First-principles data

| Crystal | Symmetry | Case | Theory | Remark | Result |
|---|---|---|---|---|---|
| F⁺ fragment ion production via e⁻ + WF₃(NH₂) → WF₂(NH₂) + F⁺ + 2e⁻ in the gas phase | - | - | ωB97M-V//ωB97X-D3(BJ) | not checked against measurements; a ground state's spin is unsure | thermochemical threshold energy at 0 K 22.62 eV |
| sapphire (Al₂O₃) | - | magnesium on the aluminum site next to an oxygen-site vacancy (MgAl–VO), charge 0, spin 1/2, about C1 symmetry, nucleus: O with 4 Al at 1.87 to 1.98 Å, 3.26 Å from the atom with the most spin | PBEsol on HSE06 geometries | - | isotropic ¹⁷O hyperfine coupling a -29.6 MHz; axial ¹⁷O hyperfine coupling b (A∥ = a + 2b) -5.41 MHz; quadrupole coupling eQVzz/h of ¹⁷O 2.39 MHz; net spin on the atom (in its Voronoi cell) 0.047 electrons |
| neutral B atom interacting with a neutral Ni atom in vacuum | - | spin-polarized (unrestricted), lowest state found | scalar-relativistic LDA | unlike r2SCAN's | net number of unpaired spins (0.2 Å apart) 1; net number of unpaired spins (0.25 Å apart) 1; net number of unpaired spins (0.3 Å apart) 1; net number of unpaired spins (0.35 Å apart) 1; net number of unpaired spins (0.4 Å apart) 1; net number of unpaired spins (0.45 Å apart) 1 |
| the reaction RhO* → Rh* + O* on Rh(211) | - | - | rev-vdW-DF2 | this method missed its lab check | activation barrier from the adsorbed reactant 0.64 eV |
| amorphous Si4O5N2 | - | one HF molecule, at one cell's lowest site, centred 2.47 Å from the nearest atom of the undisturbed glass, closest contact H to O 1.61 Å | rev-vdW-DF2 on r2SCAN+rVV10 geometries | not checked against measurements; a learned potential made the glass; for the intact gas, which may also react with the glass | solution energy (from the free gas, negative if bound) -0.43 eV |
| Si(100)-(2×1) surface made up of H–Si–Si–OH dimers with all OH groups on one side of the row | - | band of the rock of CH3 bonded to N (mixed with the rock of CH3 bonded to C; the lower in wavenumber of 2 such; 4 modes per cell) at the reacting site after the step O-H* + Hf(NEtMe)4 → O-Hf(NEtMe)3* + HNEtMe, cell area 1.2 nm² | PBEsol | not checked against measurements; the product may have lower forms; rough, from few k-points | infrared intensity (per cell, summed over both in-plane directions) 20 km/mol |
| gas-phase reaction HfF4(NCMe) → HfF4 + MeCN | - | NCMe: acetonitrile | CCSD(T)//PBE0-D3(BJ) | not checked against measurements | bond dissociation enthalpy at 298 K 75.8 kJ/mol |
| neutral Mo atom interacting with a neutral Pd atom in vacuum | - | lowest electronic state found, interaction energy divided by the bare nuclear Coulomb repulsion | scalar-relativistic r2SCAN | not checked against measurements | screening function (1.3 Å apart) 0.00211; screening function (1.4 Å apart) 0.00139; screening function (1.5 Å apart) 0.000904; screening function (1.6 Å apart) 0.000575; screening function (1.8 Å apart) 0.000162; screening function (2 Å apart) -3.46e-05 |
| an O vacancy near the interface of amorphous Al2O3 on bixbyite In2O3(001) | - | 0.0 Å into the bixbyite In2O3 from interface 1 | HSE06 | one site in one model; shallow levels aren't counted | stable charge with the Fermi level at the VBM of bixbyite In2O3 2 e; stable charge with the Fermi level at the CBM of bixbyite In2O3 0.00 e |
| CaZrO₃ (perovskite) | - | (111) layer biaxially strained by +2%, P21/c space group, pseudocubic axes a, b, c sorted from shortest to longest | r2SCAN+rVV10 | this method missed its lab check; r2SCAN+rVV10 missed a lab check of how strain shifts anatase's soft mode | soft-mode frequency along a 177 cm-1; soft-mode frequency along b 177 cm-1; soft-mode frequency along c 88 cm-1; soft-mode share of the ionic permittivity along a 0.14; soft-mode share of the ionic permittivity along b 0.14; soft-mode share of the ionic permittivity along c 0.64 |
| neutral Cr atom interacting with a neutral Zr atom in vacuum | - | lowest-lying state found, classical elastic scattering, repulsive part of the interaction, vs. relative kinetic energy | scalar-relativistic LDA | not checked against measurements | momentum-transfer cross section (at 100 eV) 3.54 Å²; momentum-transfer cross section (at 300 eV) 2.33 Å²; momentum-transfer cross section (at 1000 eV) 1.32 Å²; momentum-transfer cross section (at 3000 eV) 0.671 Å² |
| bare C54-TiSi2(001) | - | O atom (bonded to H and C, and to Ti of the surface) of intact adsorbed CF3COOH, coverage 0.64 per nm² | r2SCAN+rVV10 | the thin slab distorts; the surface is metastable, as it has a lower form | bond length O-H 0.97 Å; bond length O-C 1.45 Å; bond length O-Ti (to the surface) 2.19 Å; height above the adsorbate-free surface's top heavy atom 2.0 Å |
| bare α-quartz SiO2(0001), closed by siloxane bridges | - | band of the symmetric C-H stretch of CH3 bonded to C (4 modes per cell) at the reacting site after the step Hf(NEtMe)4 → Hf(NEtMe)3* + NEtMe*, cell area 1.4 nm² | r2SCAN+rVV10 | not checked against measurements; the product may have lower forms | infrared intensity (per cell, field normal to the surface) 42 km/mol |
| surface reaction MoF₅(ads) + Al(ads) → MoF₄(ads) + AlF(ads) on Mo(110) | - | - | harmonic transition-state theory on r2SCAN+rVV10//rev-vdW-DF2 | the same calculation in rev-vdW-DF2 missed its lab check on barriers; only an estimate, as no saddle converged | log10 of the forward rate constant in s⁻¹ (200 °C, per site at unit coverages) 7.1; log10 of the forward rate constant in s⁻¹ (300 °C, per site at unit coverages) 8.0; log10 of the forward rate constant in s⁻¹ (400 °C, per site at unit coverages) 8.7; log10 of the backward rate constant in s⁻¹ (300 °C, per site at unit coverages) -3.4 |
| amorphous TiO₂ with 4.1 OH/nm² | - | reaction HfCp(OMe)3 → Hf(C5H5)(OMe)2* + OMe* (HfCp(OMe)3 = (cyclopentadienyl)trimethoxohafnium), 1.46 nm² periodic slab, gas held at 10 Pa | transition-state theory on rev-vdW-DF2//r2SCAN+rVV10 | this method missed its lab check on sticking probabilities; one patch of a glass that a learned potential made; the saddle may be that of another motion; with estimated vibrations | log10 of the rate constant of the reaction from the adsorbed state in s⁻¹ (250 °C) 8.7 |
| gaseous WCp(CO)2 | - | name: dicarbonyl(cyclopentadienyl)tungsten | B2GP-PLYP-D3(BJ)//ωB97X-D3(BJ) | a ground state's spin is unsure | electronic energy of the doublet relative to the quartet -0.10 eV |
| SiH3 adsorbed on Si-terminated NbSi2(10-12) | - | - | optB88-vdW//rev-vdW-DF2 | the same calculation in rev-vdW-DF2 missed its lab check | formation energy (against SiH4(g) and H2(g)) -0.85 eV |
| gas-phase dissociative ionization e⁻ + TaCl4(NHMe) → TaCl4 + NHMe⁺ (rearranged) + 2 e⁻ | - | - | r2SCAN-D4//ωB97X-D3(BJ) | not checked against measurements | thermochemical threshold energy at 0 K 9.56 eV |
| gaseous MgC11H21NO3 in the saturated vapor over solid Mg2(dmamp)2(acac)2 | - | molecular crystal in the P-1 structure, primitive cell of 1 formula unit | PBE0-D4//rev-vdW-DF2 | the same calculation in rev-vdW-DF2 missed its lab check on differences between like compounds; melting and decomposition are ignored; this method overstates metal-organics' vapor pressures, on average over tenfold | mole fraction (at the temperature where the vapor pressure is 1 Torr) 2.5e-10 |
| amorphous oxide with a metal composition of In:Ga:Zn = 2:2:1 | - | In atom (bonded to 6 O; 3.47 Å from the defect) at interstitial H (charge +1; as a hydroxyl; nearest metals Ga at 2.3 Å, Ga at 2.5 Å, Ga at 2.6 Å, In at 2.7 Å and In at 3.5 Å) | HSE06 on r2SCAN geometries | such values missed their lab check, which had only other elements; a learned potential made the glass; includes a lasting rearrangement of the glass | quadrupole coupling C_Q of ¹¹⁵In -210 MHz |
| addition channel of the gas-phase MoO₂Br₂ + HCl reaction leading to MoO(OH)Br₂Cl | - | - | PBE0-D3(BJ)//ωB97X-D3(BJ) | not checked against measurements; part of the path wasn't followed, so the barrier may be higher | activation enthalpy at 298 K (from separated reactants, singlet path) 49.9 kJ/mol |
| polar orthorhombic (Pca21) ZrO2 with Bi on 18.8% of the cation sites and compensating vacancies on 4.69% of the O sites | - | stress-free, one quasi-random Zr26Bi6O61 cell, single domain, axis 1 the long one and 3 along the polarization as counted from fluorite | HSE06 | not checked against measurements; a more distorted form of the stress-free polar phase is lower; uncertain, as one strain is very soft | piezoelectric constant d33 7.0 pm/V; piezoelectric constant d31 -4.5 pm/V; piezoelectric constant d32 -22.1 pm/V; piezoelectric constant d15 -16.0 pm/V; piezoelectric constant d24 -7.3 pm/V |
| CaF2 | Fm-3m | Ga on Ca's site | DD-RSH-CAM | this charge state isn't settled | distance from the Ga atom to its nearest neighbour, F (charge -5) 2.52 Å; displacement of the Ga atom from the lattice site (charge -5) 0.89 Å |
| gaseous P(tBu)Cl2 | - | name: (tert-butyl)dichlorophosphine | ωB97M-V without VV10//ωB97X-D3(BJ) | not checked against measurements | mean static electronic polarizability 15.5 Å³ |